DFT results

r2SCAN ΔSCF on r2SCAN+rVV10 geometries run on clean (110) surface of GaAs, surface As atom (bonded to H and 3 Ga; 0.4 Å below the adsorbate-free surface's top heavy atom) beside the adsorbed product of the step H2 → H* + H* (H2 dissociates at a bond to H), coverage 0.74 per nm² (remark: its lab check passed, but had no case like this; its calibration, in a metal, may not carry over; the product may have lower forms) finished: BE(As 3d5/2) relative to E_vac of the surface prior to adsorption (single-line experimental calibration) = 46.39 eV
HSE06 ΔSCF on r2SCAN+rVV10 geometries run on clean (110) surface of In₀.₅Ga₀.₅As, surface As atom (bonded to Ga, and to O and Ru of the adsorbate; 1.5 Å above the adsorbate-free surface's top heavy atom) beside intact adsorbed RuO4, coverage 0.69 per nm² (remark: its lab check passed, but had no case like this; the alloy is an ordered stand-in; its calibration, in a metal, may not carry over; a bond of the surface opens; less sure, as electrons probably drifted into a level that the hole pulls down) finished: BE(As 3d5/2) relative to E_vac of the surface prior to adsorption (single-line experimental calibration) = 47.04 eV